DFT results

- orthorhombic LaPd₃Y [Cmcm]: r²SCAN La 5d orbital occupancy per atom 1.9, centroid of the occupied La 5d PDOS (E_F = 0) -2.51 eV, La 4f orbital occupancy per atom 0.2, centroid of the occupied La 4f PDOS (E_F = 0) -2.28 eV, Y 4d orbital occupancy per atom 1.8, centroid of the occupied Y 4d PDOS (E_F = 0) -2.40 eV
- monoclinic CoNa₄O₃ [Cc]: r²SCAN+U electric field gradient V_zz at Co 3.29 ×10²¹ V/m², electric field gradient asymmetry η at the cobalt nucleus 0.56, magnitude of e²qQ/h at the Co site 33.5 MHz, position of the highest-frequency peak in the cobalt NQR spectrum 6.94 MHz